Calculations on N substituting for Se in rock-salt ScSe (Fm-3m) (1 in 16) with PBEsol yield a density of states within about 0.4 eV of the Fermi energy of 0.582 states/eV per atom.
Calculations on Sc substituting for Hf (Sc_{Hf}) (15-fold site) in Hf5 Si3 (P63/mcm, #193) (5% Sc) with r2SCAN-L yield a density of states within about 0.4 eV of the Fermi energy of 0.478 states/eV per atom.
Calculations on Rh1 Ta1 (P4/nmm, #129) with PBEsol yield a density of states within about 0.4 eV of the Fermi energy of 0.845 states/eV per atom.
With r2SCAN, we obtain for Re substituting for Ni in L10 NiFe (P4/mmm) (1 in 16) (remark: doubtful) a density of states within about 0.4 eV of the Fermi energy of 0.657 states/eV per atom, a spin polarization near the Fermi level of -46.29 %, a net spin magnetisation per cell of 53.56 Bohr magnetons and a largest single-site spin moment (m_max) of 2.940 Bohr magnetons.
Calculations on a neutral Zr vacancy (8-fold site) in Zr5Pb3As (P63/mcm) (36-atom cell) with LDA yield a density of states within about 0.4 eV of the Fermi energy of 0.610 states/eV per atom.
With HSE06, we obtain for Al substituting for Si (Al_{Si}) (5-fold site) in Mg5 Si3 (Fmmm, #69) (1 in 12) a density of states within about 0.4 eV of the Fermi energy of 0.267 states/eV per atom.
With r2SCAN, we obtain for a neutral Sn vacancy defect (Vac_{Sn}) (site 4 of 4) in Ge1 Si9 Sn4 (Cm, #8) (42-atom cell) (remark: doubtful: a label or description may not fit the structure that was computed) a density of states within about 0.4 eV of the Fermi energy of 0.152 states/eV per atom.
With HSE06, we obtain for Fe4 Mn2 Ni5 Pd1 (P2/m, #10) a density of states within about 0.4 eV of the Fermi energy of 0.370 states/eV per atom, a spin polarization near the Fermi level of -39.22 % and a largest single-site spin moment (m_max) of 3.826 Bohr magnetons.